amorphous Si:H at 10 at.% H concentration (cell composition H12Si108), reaction Si-Si + NH3 → Si-NH2 + H-Si of one molecule with one Si-Si bond, at one 2.49 Å bond picked for a low transition state, with the attacked Si bonded to 4 Si, and the leaving Si to 4 Si at angles of 82°, 111° and 132° to the bond, with the molecule beside it, before it reacts | r2SCAN+rVV10 (remark: a learned potential made the glass) | distance from the attacked Si to the leaving Si 2.51 Å | distance from the attacked Si to the molecule's N 3.48 Å | distance from the molecule's N to the transferred H 1.02 Å | distance from the leaving Si to the transferred H 3.96 Å
alpha-quartz silicon(IV) oxide (P3221), magnesium incorporated on the silicon sublattice complexed with an oxygen monovacancy (MgSi–VO), charge 0, atom: O with 1 Si at 1.55 Å and 1 Mg at 1.82 Å, 1.8 Å from the defect | r2SCAN ΔSCF (remark: such values missed their lab check) | final-state (screening) part of the O 1s shift (relative to the perfect crystal) -0.20 eV
Ru(PF3)5* dissociation into Ru(PF3)4* and PF3* on O-precovered Ru(0001) (7.5 O/nm²), 1.59 nm² cell | rev-vdW-DF2 (remark: this method puts whole depositions too far uphill; an adsorbed state may be short-lived) | reaction energy (each species adsorbed separately) -1.27 eV
amorphous InGaZnO_x (In/Ga/Zn molar ratio 2/3/1), O atom (bonded to 1 In and 2 Ga; 2.37 Å from the defect) at an O vacancy (charge +2; the missing O was bonded to 1 In and 2 Ga; nearest metals In at 2.1 Å, Ga at 2.3 Å, Ga at 2.5 Å, Ga at 2.6 Å and Ga at 3.5 Å) | LAK on r2SCAN geometries (remark: such values missed their lab check; a learned potential made the glass) | quadrupole coupling C_Q of ¹⁷O 5.27 MHz
acidic Ga–N hydrolysis (cluster: GaCl2(H2O)-NH2, model for: GaN, etchant: aq. H3O⁺), 3 further explicit waters, etchant at 1 mol/L, hydrolysis | PBE0-D3(BJ)/SMD//B3LYP-D4 (remark: this method missed its lab check; the metal has fewer neighbors than in many solids, so may react far more easily than its film; the metal may hold too few waters; ωB97M-V's barriers on metals are below measured ones) | Gibbs energy barrier at 25 °C (largest rise from the reactants or any minimum reached first) 59.7 kJ/mol | log10 of the Eyring rate per bond in s⁻¹ (25 °C, 1 mol/L of etchant) 2.3
reaction TiF3(g) → TiF2(g) + F(g) | ωB97M-V//ωB97X-D3(BJ) (remark: not checked against measurements) | bond dissociation energy at 0 K 6.29 eV
otherwise H-covered 4H-SiC(000-1), reaction H(g) + CH3* → CH4(g) (abstraction by a radical) at a surface C atom, a neighbouring C bears H, 0.98 nm² cell | HSE06-D3(BJ)//r2SCAN+rVV10 with a CCSD(T) cluster correction (remark: r2SCAN+rVV10 missed its lab check on barriers) | activation barrier (from the adsorbed state) 1.24 eV | transition-state energy (relative to the separated reactants) 1.24 eV | reverse barrier (from the adsorbed products) 2.30 eV | overall barrier (largest rise from any state to a later one, desorption included) 1.24 eV
N loss from adsorbed MoN(CO)3 to give Mo(CO)3* and N* on β-Mo2N(001) with Mo/N termination | r2SCAN+rVV10//rev-vdW-DF2 (remark: the same calculation in rev-vdW-DF2 missed its lab check) | activation barrier from the adsorbed reactant 0.43 eV
isolated neutral Co–Hg atom pair, lowest electronic state found, spin-unrestricted | scalar-relativistic r2SCAN | net number of unpaired spins (2 Å apart) 3 | net number of unpaired spins (2.2 Å apart) 3 | net number of unpaired spins (2.4 Å apart) 3
aqueous [Co(CH4N2S)(H2O)5]²⁺, octahedral, quartet, ligand bound by 1 S; ligand, in any protonation state: thiourea | B3LYP-D4/C-PCM with no outer waters | highest harmonic wavenumber 3828 cm-1
alpha-Al2O3 (R-3c), Ge on Al's site, charge -1, atom: Al with 6 O at 1.90 to 1.93 Å, 2.8 Å from the defect | PBEsol ΔSCF on r2SCAN geometries (remark: such values missed their lab check, which had only other elements) | core-level Al 2p binding-energy shift (relative to the perfect crystal) -0.58 eV
hexagonal titanium (P63/mmc), random substitution of titanium by phosphorus, 6.2 per 100 lattice sites | r2SCAN on PBEsol geometries (remark: many defects may have changed form on relaxing; a cell changed shape, which a film might not allow) | rough share of the projected density of states at the Fermi level (on Ti) 100 % | rough share of the projected density of states at the Fermi level (on P) 0.0 %
a-HfO2/a-SiO2 capacitor with TiN(001) top and bottom electrodes and an extra 1.7 O atoms per nm², O atom (bonded to 2 Hf at 2.09 to 2.31 Å, 1 Ti at 2.19 Å and 1 La at 2.34 Å; bonded to the added La; 2.1 Å into the amorphous HfO2 from the electrode's outer plane) at La on Hf's site (2.9 Å into the amorphous HfO2 from the electrode's outer plane) in a stack | PBEsol ΔSCF on r2SCAN geometries (remark: atoms' shifts narrowly missed their lab check; one small model of the interface; includes a wider rearrangement of the stack) | core-level O 1s binding-energy shift (relative to the same atom without the defect) -0.42 eV | initial-state part of the O 1s shift (relative to the same atom without the defect) -0.40 eV | final-state (screening) part of the O 1s shift (relative to the same atom without the defect) -0.02 eV
aqueous oxidation of the Si-H bond of Si(SiH3)(PH2)(OH)-H (a cluster model of silicon with phosphorus) by peracetic acid, 3 further explicit waters, etchant at 1 mol/L, multistep oxidation | r2SCAN-D4/SMD//B3LYP-D4 (remark: this method missed its lab check) | Gibbs energy barrier at 25 °C (largest rise from the reactants or any minimum reached first) 62.1 kJ/mol | log10 of the Eyring rate per bond in s⁻¹ (25 °C, 1 mol/L of etchant) 1.9
Hf(NEt2)4 adsorbed on hydroxylated monoclinic HfO2(-111), with 2.3 terminal OH and 2.3 bridging OH per nm², coverage 0.57 per nm², reacted: HfC16H41N4 (with H from the surface, on O) | HSE06-D3//r2SCAN+rVV10 (remark: not checked against measurements; other products may be lower) | reactive adsorption energy from the gas (negative if exothermic) -2.42 eV
one molecule of CH4 on a freestanding graphene monolayer missing two fused six-membered rings (10 atoms), with one hydrogen atom on each of the 8 pore-edge atoms, at the transition state for passing through | r2SCAN+rVV10 | widening of the opening (mean in-plane move of the nearest atoms away from the guest) 0.09 Å | largest displacement of an atom of the sheet 1.23 Å | deformation energy of the sheet 0.27 eV | net spin moment 0.00 μB
InGaZnO4 in the amorphous state, Ga atom (with a share of the trapped electrons; neighbours O at 1.86, 1.95 and 1.96 Å; nearest metal Zn at 2.80 Å; 3.11 Å from the defect) at an O vacancy holding one H (charge -1; as H on metal; the missing O was bonded to 2 Ga and 1 Zn; nearest metals Ga at 1.9 Å, Zn at 2.5 Å, Ga at 2.9 Å, Ga at 3.1 Å and In at 3.6 Å) | HSE06 on r2SCAN geometries (remark: such values missed their lab check; a learned potential made the glass; metals trap two of the electrons, and in HSE06 such forms are almost never as stable as charge +1; includes a lasting rearrangement of the glass; the sign means little, as η is near 1) | quadrupole coupling C_Q of ⁷¹Ga -14.6 MHz | field-gradient asymmetry η 0.98
hexagonal intermetallic Zr5Al4 (P63/mcm), r2SCAN structure | HSE06 + Boltzmann transport with a constant mean free path (remark: the same calculation in r2SCAN missed its lab check; so anisotropic that a polycrystal's value can lie far from the mean) | ordinary weak-field Hall coefficient at 295 K (negative if electron-like) (field along a) -1.14 ×10⁻¹⁰ m³/C | ordinary weak-field Hall coefficient at 295 K (negative if electron-like) (field along c) 8.99 ×10⁻¹⁰ m³/C | ordinary weak-field Hall coefficient at 295 K (negative if electron-like) (averaged over directions) 2.23 ×10⁻¹⁰ m³/C
isolated neutral O–K atom pair, lowest electronic state found, relative to the separate atoms | scalar-relativistic PBE0 (remark: not checked against measurements) | interaction energy (0.8 Å apart) 74.09 eV | interaction energy (0.9 Å apart) 42.28 eV | interaction energy (1 Å apart) 24.64 eV | interaction energy (1.1 Å apart) 14.71 eV | interaction energy (1.2 Å apart) 8.951 eV | interaction energy (1.3 Å apart) 5.360 eV
regular Si-O bond near the interface of nitrided SiO2 on 4H-SiC(11-20), 0.7 Å into the amorphous SiO2 from interface 1, total charge 0, reaction: Si-O + HF → Si-F + H-O | r2SCAN + harmonic transition-state theory (remark: one path at one site in one model; an end point may not be fully relaxed; only H's modes are counted, with one too many at the saddle; no tunnelling; not checked against measurements) | kinetic isotope effect on the forward rate, hydrogen over deuterium (at 125 °C) 1.8 | kinetic isotope effect on the forward rate, hydrogen over deuterium (at 400 °C) 1.4
the Σ21 (111) twist grain boundary in fcc Ir | DFT (PBEsol) (remark: not checked against measurements) | work of separation 4.45 J/m²
NH2⁻ formation from gaseous MoF(NH2) by electron-induced ion-pair dissociation, leaving MoF⁺ | PBE0-D3(BJ)//ωB97X-D3(BJ) (remark: not checked against measurements) | thermochemical threshold energy at 0 K 10.94 eV
zinc-blende SiGe, tantalum incorporated on the silicon sublattice (TaSi), an ordered alloy, net spin 1 μB at charge 0 and 2 μB at charge -1 | DFT (r2SCAN) (remark: from an extrapolated curve; such barriers missed their lab check, and real ones can be far lower) | classical capture barrier from the configuration-coordinate curves (hole capture at charge -1) 1.30 eV
reaction WF2(g) + e⁻ → WF⁺(g) + F(g) + 2e⁻ | r2SCAN-D4//ωB97X-D3(BJ) (remark: not checked against measurements; a ground state's spin is unsure) | thermochemical threshold energy at 0 K 14.12 eV
monoclinic hafnium zirconate (Pc), tantalum incorporated on the hafnium sublattice (TaHf), an ordered alloy, in its lowest form at each charge | hybrid DFT (HSE06) (remark: not checked against measurements) | relaxation volume (charge -1, Fermi level at the valence band top) 1.0 Å³ | relaxation volume (charge -1, Fermi level at the conduction band bottom) -0.8 Å³
SiOₓ glass (x = 1.5, simulated as Si44O66), reaction Si-Si + HF → Si-F + H-Si of one molecule with one Si-Si bond, at one 2.33 Å bond picked for a low transition state, with the attacked Si bonded to 2 O and 2 Si, and the leaving Si to 2 O and 2 Si at angles of 101°, 111° and 122° to the bond | r2SCAN+rVV10 (remark: not checked against measurements; the glass is a bond-switching model) | energy of the molecule beside the bond before it reacts (relative to the free gas and the empty glass) -0.43 eV
aqueous-phase Si–F bond breaking induced by the OH⁻ ion in SiH(SiH3)2–F (model cluster for halogen-etched silicon), 3 further explicit waters, etchant at 1 mol/L, associative path | ωB97M-V/SMD//B3LYP-D4 (remark: this method missed its lab check; rough, as its top isn't a saddle) | gas-phase electronic part of the Gibbs energy barrier at 25 °C -46.3 kJ/mol | continuum solvation part of the Gibbs energy barrier at 25 °C 17.0 kJ/mol | zero-point part of the Gibbs energy barrier at 25 °C 10.7 kJ/mol | thermal enthalpy part of the Gibbs energy barrier at 25 °C -1.0 kJ/mol | entropic (-TΔS) part of the Gibbs energy barrier at 25 °C 53.3 kJ/mol
H2S on θ-TaN(0001), clean Ta-terminated slab, coverage 1.12 per nm², intact | RPBE (remark: the surface is metastable, as it has a lower form; at best metastable, as a reacted form is lower in r2SCAN+rVV10) | shortest bond from adsorbate S to surface Ta 2.50 Å
L12 TiIr3 (Pm-3m), r2SCAN structure | PBEsol + Boltzmann transport with a constant relaxation time (remark: the same calculation in r2SCAN missed its lab check on Hall coefficients for a constant mean free path) | ordinary weak-field Hall coefficient at 295 K (negative if electron-like) 1.94 ×10⁻¹⁰ m³/C
CH3N(CH)CH2 adsorbed on Al/Ir-terminated IrAl(110) | RPBE//rev-vdW-DF2 (remark: the same calculation in rev-vdW-DF2 missed its lab check) | formation energy (against CH4(g), NH3(g) and H2(g)) 3.64 eV
2H-tungsten(IV) sulfide (P63/mmc), sulfur monovacancy complexed with the hydrogen interstitial (V_S–H_i), 2H polytype, at the measured lattice, charge +1, C3v symmetry | hybrid DFT (HSE06) | mean distance from H to 3 W neighbours (for the defect's H) 2.046 Å
orthorhombic disilicon dinitride oxide (Cmc21), tungsten incorporated on the silicon sublattice (WSi) | r2SCAN with HSE06 band edges (remark: spin-orbit coupling matters here, and is left out; less sure for a partly filled d or f shell; the host's gap may be too narrow) | transition level above valence band (+2/+1) 1.66 eV | transition level below conduction band (+2/+1) 4.95 eV | transition level above valence band (+1/0) 3.11 eV | transition level below conduction band (+1/0) 3.51 eV | transition level above valence band (0/-1) 4.78 eV | transition level below conduction band (0/-1) 1.84 eV